First-principles data

- monoclinic In3GaAl2P6 (Pm, monoclinic), neutral P vacancy (site 6 of 6), 24-site supercell: DFT-r2SCAN largest local magnetic moment (spin contribution) 0.112 μB
- monoclinic CaLaN4 (C2, monoclinic), neutral La-on-Ca antisite, 24-site supercell: DFT-PBEsol N(E) within ~0.4 eV of E_F 0.449 states/eV per atom
- orthorhombic NbW2Mo3 (Cmmm, orthorhombic): DFT-HSE06 N(E) within ~0.4 eV of E_F 0.349 states/eV per atom
- orthorhombic gallium oxide (Ga2O3) (Pbcn, orthorhombic), (010) facet, 5.0 Å slab: DFT-r2SCAN conduction band minimum below the vacuum level 4.97 eV [experiment: Ga2O3 (C2/m): electron affinity = 4 eV]
- hexagonal Ba5Al6 (P-6m2, hexagonal), Rb substituting for Ba (5-fold site), 1 out of 15: DFT-HSE06 N(E) within ~0.4 eV of E_F 0.529 states/eV per atom
- rhombohedral PrAlH6 (R-3m, rhombohedral): DFT-r2SCAN largest local magnetic moment (spin contribution) 1.829 μB
- tetragonal V8Zn (I4/mmm, tetragonal), neutral B at an interstitial site, supercell of 27 atoms, under zinc-rich conditions: MACE-MPA-0 (machine-learned potential) E_form 0.82 eV
- tetragonal SrCaMg8Ge6 (I4/mmm, tetragonal): vdW-DF3-opt1 (remark: doubtful: it includes the strain energy of another functional's geometry) formation enthalpy -0.42 eV atom⁻¹
- orthorhombic LaPtGa2Ge (Fmm2, orthorhombic): DFT-r2SCAN (remark: doubtful: the k-mesh, or the interpolation on it, may be too coarse) lattice parameter a 6.202 Å, cell parameter along the b axis 6.165 Å
- FrZnI3 (Cmc21): DFT-HSE06 calculated band gap 4.11 eV
- orthorhombic SrCuO2, (100) facet, 3.6 Å slab: DFT-r2SCAN ⟨d_NN⟩ 1.981 Å, slab thickness between the outermost nuclei 2.352 Å, shortest nearest-neighbor distance 1.868 Å
- orthorhombic ordered Rb0.5Li0.5Br (Immm, orthorhombic), (100) facet, 10.7 Å slab: DFT-PBEsol conduction band minimum below the vacuum level 1.93 eV
- tetragonal PtAu (P4/mmm, tetragonal): WC N(E) within ~0.4 eV of E_F 0.986 states/eV per atom
- ZrMo4, (100)-oriented film, roughly 7 Å in thickness, a {210} face of the cubic parent, outermost molybdenum substituted with tungsten: optPBE-vdW N(E) within ~0.2 eV of E_F 0.900 states/eV per atom
- InSnI3 (Cmcm), Cl substituting for I (site 2 of 2), 1 in 18: MACE-MPA-0 (machine-learned potential) substitution energy -0.63 eV
- hexagonal Y6GaAs2 (P-62m, hexagonal): HISS N(E) within ~0.2 eV of E_F 0.743 states/eV per atom
- tetragonal Ru4Zn2GaGe (P4/mmm, tetragonal), neutral Ge vacancy, 32-site supercell: DFT-HSE06 N(E) within ~0.4 eV of E_F 0.874 states/eV per atom
- rhombohedral Y2BiTe (R-3m, rhombohedral), (11-20) facet, 6.6 Å slab: r2SCAN+D3(BJ)-ATM+SOC N(E) within ~0.2 eV of E_F 0.410 states/eV per atom
- monoclinic Ni3PdAu3In2 (Cm, monoclinic): DFT-r2SCAN incompressibility 157 GPa
- chromium triiodide (CrI3), Ti substituting for Cr in a sheet, 1 out of 8: DFT-r2SCAN valence band maximum below the vacuum level 5.40 eV
- tetragonal ordered Hf0.25Zr0.75N (P4/mmm, tetragonal), (110) facet, 9.1 Å slab: DFT-r2SCAN surface formation energy 1.62 J m-2
- monoclinic Ag4Cd2SiGeS8 (Pm, monoclinic): DFT-r2SCAN avg. distance from Si to its 4 NNs 2.137 Å, avg. distance from Ge to its 4 NNs 2.229 Å
- trigonal arsenic (As) (P-3m1, trigonal), neutral N at an interstitial site, 36-site supercell: rVV10 N(E) within ~0.4 eV of E_F 0.124 states/eV per atom
- trigonal SrIrCoO6 (P312, trigonal), (11-20) facet, 10.1 Å slab: DFT-r2SCAN (remark: doubtful) surface formation energy 0.83 J m-2